Compound & Symmetry & Case & Theory & Remark & Volume [Å³ per atom] \\
\hline
SnSi$_2$ & P3m1, #156 & - & MACE-MPA-0 (machine-learned potential) & - & 25.0 \\
YSc$_2$AlN$_4$ & Cm, #8 & -1.5% biaxial strain parallel to (100) & DFT-PBEsol & - & 11.1 \\
Zr$_5$TaC$_4$ & P3m1, #156 & - & PW91 & - & 15.4 \\
NaYZn6P5 & I4mm & - & SevenNet-0 (machine-learned potential) & - & 19.2 \\
cubic Ba2 O6 Ru1 Sn1 & Fm3̄m & - & DFT-PBEsol & - & 13.4 \\
ReAl6 & Cmcm & +2.4% uniaxial strain along [100] & PET-OMAD-S (machine-learned potential) & - & 16.3 \\
Fe3Al & Fm-3m & - & PET-OMat-S (machine-learned potential) & - & 11.7 \\
Hf3TaTi4Si8 & Pm & - & DFT-PBEsol & - & 15.4 \\
Cd$_2$HgSTe$_2$ & Imm2, #44 & uniaxial strain ε = -0.8% along [001] & PET-OMAD-S (machine-learned potential) & - & 31.0 \\
Li$_6$PAs & P4/mmm, #123 & - & PET-OMAD-S (machine-learned potential) & - & 14.3 \\
ZrGe2N4 & R3m & - & PET-MAD-S 1.6 (machine-learned potential) & - & 11.3 \\
Sc$_6$CdB$_2$Sb & P4/mmm, #123 & - & DFT-PBEsol & - & 19.6 \\
Ta$_2$NbN$_3$ & P$\bar{6}$2m, #189 & at 4 GPa & PET-MAD-S 1.6 (machine-learned potential) & - & 11.3 \\
MgZn2O3 & P3m1 & -0.75% biaxial strain in the (0001) plane & DFT-r2SCAN & - & 11.8 \\
NbCrGe & P3m1 & - & DFT (LDA) & - & 15.0 \\
Li$_7$Mg & P$\bar{6}$m2, #187 & - & DFT-r2SCAN & doubtful: the k-mesh, or the interpolation on it, may be too coarse & 20.8 \\